Calculated properties

When AgSnGeS4 (Imma) is calculated with r2SCAN, the states at the Fermi level per eV per atom of its element (Ag 4d) is 0.10, the states at the Fermi level per eV per atom of its element (Sn 5s) is 0.045, the states at the Fermi level per eV per atom of its element (Sn 5p) is 0.033, the states at the Fermi level per eV per atom of its element (Ge 4s) is 0.79, the states at the Fermi level per eV per atom of its element (Ge 4p) is 0.025 and the states at the Fermi level per eV per atom of its element (S 3p) is 0.42. We ran r2SCAN on CoFe2 (Cmcm, No. 63) and found that its shear modulus is 107 GPa, its Young's modulus is 271 GPa, its Poisson ratio is 0.27, its density is 8.22 g/cm³, its hydrostatic bulk modulus is 193 GPa and its universal anisotropy index is 0.52. When Mo2VS4 (C2/m, No. 12) is calculated with r2SCAN, the formation energy is -0.98 eV/atom. We ran r2SCAN on PtK2H4 (P42/mnm, No. 136) and found that its field gradient Vzz (K) is 0.72 ×10²¹ V/m², its field gradient's asymmetry (K) is 0.00, its quadrupole coupling size (K) is 1.04 MHz and its highest NQR line (K) is 0.522 MHz. We ran r2SCAN+rVV10 shifted to the HSE06 gap on AlCdSbTe (R3m, No. 160) and found that its calculated onset above band gap is 0.09 eV, its onset of direct absorption at 10 per μm is 2.74 eV, its direct absorption at 589 nm is 2.9 per μm and its efficiency of an ideal solar cell 0.5 μm thick by direct absorption is 24.2 %. We ran r2SCAN on Ga2Zr6C (P21/c, No. 14) and found that its elastic constant (C44) is 75.6 GPa, its elastic constant (C55) is 56.2 GPa, its elastic constant (C66) is 50.2 GPa, its elastic constant (C15) is -1.1 GPa, its elastic constant (C25) is 1.0 GPa and its elastic constant (C35) is 3.3 GPa. We ran r2SCAN+SOC on Mo2Se3S (P3m1, No. 156) and found that its valence spin splitting is 0.00 meV and its conduction spin splitting is 13 meV. When Ga3RhSc4 (Pmm2, No. 25) is calculated with r2SCAN, the resistivity times mean free path along worst axis is 68.2 ×10⁻¹⁶ Ω m². We ran r2SCAN on Ir3TmB2 (P6/mmm, No. 191) and found that its interband ε2 (3 eV) is 18 and its interband ε2 (5 eV) is 9.4. We ran r2SCAN+U on Mo2NiBaO8 (R-3, No. 148) and found that its nearest neighbours (Mo–O) is 1.76 Å, its nearest neighbours (Ni–O) is 2.06 Å and its nearest neighbours (Ba–O) is 3.00 Å. When La2RhIn3 (Pmm2) is calculated with r2SCAN, the colour CIELAB (L*) is 76, the colour CIELAB (a*) is 0.00, the colour CIELAB (b*) is 4 and the colour CIELAB (C*) is 4. We ran r2SCAN+U shifted to the HSE06 gap on UFrI6 (C2, No. 5) and found that its refractive index at 589 nm (at 43° from a) is 1.91, its refractive index at 589 nm (at 32° from b) is 2.02 and its refractive index at 589 nm (at 36° from c) is 2.42. When Rb2Cm3O6 (C2/m, No. 12) is calculated with r2SCAN, the calculated band gap is 0.00 eV. When SnThN (P4/nmm, No. 129) is calculated with HSE06, the calculated band gap with spin-orbit coupling is 0.00 eV. We ran r2SCAN on Al4Ga3InCa2 (P-4m2, No. 115) and found that its plasma frequency is 4.70 eV, its rms Fermi velocity is 8.56 ×10⁵ m/s, its resistivity times mean free path is 21.3 ×10⁻¹⁶ Ω m², its lowest plasma frequency is 1.91 eV, its highest plasma frequency is 5.60 eV and its resistivity times mean free path along best axis is 15.5 ×10⁻¹⁶ Ω m². We ran r2SCAN+SOC on CuPtPdMn (F-43m, No. 216) and found that its magnetic anisotropy constant is 1.80 MJ/m³ and its magnetic anisotropy energy is 0.63 meV per magnetic atom.